{"compound": "clean Si(100)-p(2×2) surface with asymmetric dimers", "system": "surface Si atom (bonded to 3 Si, and to Ga of the adsorbate; 0.4 Å below the adsorbate-free surface's top heavy atom) beside intact adsorbed GaCl3, coverage 0.85 per nm²", "method": "PBEsol ΔSCF on r2SCAN+rVV10 geometries", "remark": "its lab check passed, but had no case like this; partly dissociated, with a bond stretched by over 18%; at best metastable, as a reacted form is lower", "E_B(Si 2p3/2) (adsorbate-free surface E_vac = 0, calibrated to one experimental line) [eV]": 104.83, "Si 2p3/2 binding energy shift relative to the substrate peak [eV]": 0.49}
{"compound": "α-cristobalite SiO2(101) slab with 4.9 Si-bound CH3 per nm² of surface", "system": "surface Si atom (bonded to 4 O; 2.8 Å below the surface's top heavy atom; one of 4 alike)", "method": "r2SCAN ΔSCF on r2SCAN+rVV10 geometries", "remark": "its lab check passed, but had no case like this", "E_B(Si 2p3/2) (E_vac = 0, calibrated to one experimental line) [eV]": 107.51}